Compound  System  Method  Remark  Fermi contact hyperfine constant of ⁷⁵As [MHz]  ⁷⁵As anisotropic hyperfine constant b (A∥ = a + 2b) [MHz]
zincblende gallium monoarsenide  F on the As site, charge +1, spin 1/2, about Cs symmetry, nucleus: As with 4 Ga at 2.44 to 2.46 Å, 2.45 Å from the atom with the most spin, mean of 2 alike  r2SCAN on HSE06 geometries  this charge is never the stable one; the isotropic part lacks core polarization; in a test radical the isotropic part was over 25% off the all-electron value  77.4  18.0